DFT results

Within rVV10, monoclinic PtSnO₄ (C2/m, #12) is found to have a bulk modulus of 89 GPa.
A film with its surfaces parallel to the (100) planes of CuAg₈ (about 9 Å thick ({731} on the underlying cubic axes)) was studied in WC, where its density of states within about 0.2 eV of the Fermi level equals 0.262 states/eV per atom.
Within LDA, Cl substituting for Se (next to 4 Cd) in Cd2HgSe3 (I-4m2) (1 in 15) is found to have a calculated gap between filled and empty levels of 0.000 eV.
Within r²SCAN, the (110) surface of orthorhombic lead hexafluorozirconate (PbZrF₆) (Cmme, #67) (6.2 Å film) is found to have a calculated band gap of 5.9 eV.
Within r²SCAN, monoclinic Sn₂Pb₆Se₇Te (Pm, #6) is found to have a lattice constant a of 10.71 Å, a lattice constant b of 4.371 Å and a lattice constant c of 10.82 Å.
The (110) surface of RhPtGe (F-43m) (8.1 Å film) was studied in HSE06 (remark: doubtful: it includes the strain energy of another functional's geometry), where its surface energy equals 1.7 J/m2.
Within rev-vdW-DF2, monoclinic Au₆PdMg₂ (C2/m, #12) (remark: doubtful: it includes the strain energy of another functional's geometry) is found to have a formation energy of -0.4 eV/atom.
The neutral zirconium self-interstitial (Zrᵢ) in monoclinic TaZr₂HfSe₈ (C2/m, #12) (24-atom cell) was studied in rVV10, where its density of states within about 0.4 eV of the Fermi level equals 0.417 states/eV per atom.
a monoclinic HgCu₂GeS₃Te(010) slab (Cm, #8) (7.9 Å film) was studied in HISS+SOC, where its calculated smallest direct gap equals 2.465 eV.
Within r²SCAN, the (100) surface of In3BiTe4 (I4/mmm) (9.4 Å film) is found to have a density of states within about 0.2 eV of the Fermi level of 0.547 states/eV per atom.
Within PBEsol+DMFT, a neutral cobalt-on-antimony antisite defect (CoSb) in orthorhombic InNiCoSb (Pmma, #51) (32-atom cell) is found to have a largest lasting moment of a d shell in the paramagnet of 1.792 μB and a largest instantaneous moment of a d shell of 1.962 μB.
Within r²SCAN, a gallium dopant on a germanium site (Ga_Ge) in tetragonal WVGeSi₃ (P4mm, #99) (1 in 4) is found to have a density of states within about 0.4 eV of the Fermi level of 0.324 states/eV per atom.